[r²SCAN+rVV10] amorphous SiO2 with 4.1 OH per nm², band of the N-C stretch of CH3 bonded to N (mixed with the N-C stretch of CH2 bonded to C and N; C-C stretch of CH3 bonded to C; the 2nd highest in wavenumber of 3 such; 2 modes per cell) at the reacting site after the step O-H* + Hf(NEtMe)4 → O-Hf(NEtMe)3* + HNEtMe, 1.5 nm² cell (remark: not checked against measurements; one small patch, and a learned potential made the glass; the product may have lower forms): IIR per cell (E ⊥ surface) = 30 km/mol